{"formula": "InCu₂Sr₂", "sg": "Immm, orthorhombic", "xc": "r²SCAN", "E_f [eV per atom]": -0.22}
{"formula": "Sc5MgRu4", "sg": "P4/mmm", "xc": "r²SCAN", "E_f [eV per atom]": -0.52}
{"formula": "La5Bi4Te", "sg": "Immm", "xc": "r2SCAN+rVV10", "E_f [eV per atom]": -1.43}
{"formula": "Pt₄Fe₅", "sg": "I4/mmm, tetragonal", "xc": "r²SCAN", "E_f [eV per atom]": -0.24}
{"formula": "Cu₂SrS₂", "sg": "I4₁/amd, tetragonal", "xc": "r²SCAN", "E_f [eV per atom]": -1.08}
{"formula": "AgGaAt4", "sg": "I-4", "xc": "r2SCAN+rVV10", "E_f [eV per atom]": -0.30}
{"formula": "La2HfSe5", "sg": "Pnma", "xc": "r²SCAN", "E_f [eV per atom]": -2.05}
{"formula": "Mn2CoZn", "sg": "P4mm", "xc": "r²SCAN", "E_f [eV per atom]": -0.11}
{"formula": "Ag2SbSe3", "sg": "Cmc21", "xc": "r2SCAN+rVV10", "E_f [eV per atom]": -0.07}
{"formula": "CsK2LiCl4", "sg": "Cmcm", "xc": "r2SCAN+rVV10", "E_f [eV per atom]": -2.25}
{"formula": "La2AcPuO8", "sg": "P2/m", "xc": "r²SCAN", "E_f [eV per atom]": -3.25}
{"formula": "AlNi₅Fe₂", "sg": "I4/mmm, tetragonal", "xc": "r²SCAN", "E_f [eV per atom]": -0.24}